{"compound": "amorphous In-Zn mixed oxide with a molar In-to-Zn ratio of 1:5", "system": "Zn atom (bonded to 4 O; 3.43 Å from the defect) at an O vacancy holding one H (charge -1; as H on metal; the missing O was bonded to 2 In and 2 Zn; nearest metals Zn at 1.8 Å, In at 2.3 Å, In at 2.4 Å, Zn at 2.7 Å and Zn at 3.6 Å)", "method": "HSE06 on r²SCAN geometries", "remark": "such values missed their lab check; a learned potential made the glass; it may ionize in a larger cell; metals trap two of the electrons, and in HSE06 such forms are almost never as stable as charge +1", "⁶⁷Zn quadrupolar coupling constant C_Q [MHz]": 14.4}